Computed values

clean Ru(0001) surface, surface Ru atom (bonded to 9 Ru, and to C of the adsorbate; level with the adsorbate-free surface's top heavy atom; one of 3 alike) beside reacted Hf(MeCp)2Me(OMe) (split into C13H17HfO (on Ru) and CH3 (on Ru)), coverage 0.63 per nm² by r2SCAN on r2SCAN+rVV10 geometries (remark: other products may be lower) → ground-state QTAIM charge of Ru 0.05 e, Bader charge of Ru with the core hole (hole charge included) -0.23 e, CLS_max − CLS_min for Ru 3d5/2 over like atoms (initial state) 0.06 eV